First-principles data

Q: What does HSE06 hybrid DFT give for arsenic on the aluminum site (As$_{\mathrm{Al}}$) in corundum (alumina) (charge -1, spin 1/2, about C3 symmetry, nucleus: Al with 6 O at 1.79 to 1.99 Å, 3.94 Å from the atom with the most spin, mean of 3 alike)?
A: The quadrupole coupling eQVzz/h of ²⁷Al is -5.55 MHz, the field-gradient asymmetry η is 0.54 and the net spin on the atom (in its Voronoi cell) is 0.001 electrons.

Task: estimate the HSE06 hybrid DFT result for interstitial nitrogen (N$_{\mathrm{i}}$) in aluminum nitride (charge +1, spin 1, about Cs symmetry, nucleus: Al with 4 N at 1.84 to 1.90 Å, 1.9 Å from the atom with the most spin).
Answer: quadrupole coupling eQVzz/h of ²⁷Al 13.0 MHz, field-gradient asymmetry η 0.40, net spin on the atom (in its Voronoi cell) 0.028 electrons, net s spin on the atom (in its PAW sphere) 0.005 electrons, net p spin on the atom (in its PAW sphere) 0.013 electrons and net d spin on the atom (in its PAW sphere) 0.010 electrons